Task: estimate the DFT-HSE06 result for monoclinic LiAg₃Ir₂O₆ [C2/m] (-3% uniaxial strain along [010]).
Answer: net moment 0.2 μB per atom

Task: estimate the DFT-PBE result for zinc blende Sn₀.₅Ge₀.₅ (remark: without LO-TO splitting).
Answer: top optical phonon 218 cm⁻¹